{"compound": "α-cristobalite SiO2(101) surface with 4.9 single silanol groups per nm²", "system": "surface O atom (bonded to Si, and to Ga of the adsorbate; accepting an H bond from O; 0.3 Å below the adsorbate-free surface's top heavy atom) beside the adsorbed product of the step O-GaMe2* + O3 → O-GaMe(CH2-OOOH)* (earlier: GaMe3 binds at O-H and loses Me as CH4), adsorbate coverage of 0.61 per nm²", "method": "r2SCAN ΔSCF on r2SCAN+rVV10 geometries", "remark": "its lab check passed, but had no case like this; the product may have lower forms", "core-level O 1s binding energy (from the vacuum level of the adsorbate-free surface, calibrated to one measured line) [eV]": 536.86, "core-level O 1s binding-energy shift (relative to the substrate's own line) [eV]": -1.11, "initial-state part of the O 1s shift (relative to the substrate's own line) [eV]": -0.62, "final-state (screening) part of the O 1s shift (relative to the substrate's own line) [eV]": -0.49}